TiGa2Sr3O8 (Pm) | DFT-HSE06 | calculated energy band gap 4.49 eV